| crystal | system | theory | remark | distance from the Cr atom to its nearest neighbour, O (charge +3) [Å] |
|---|---|---|---|---|
| rock-salt magnesium oxide | Crᵢ center | DD-RSH-CAM | the guest may have taken a host atom's site | 1.91 |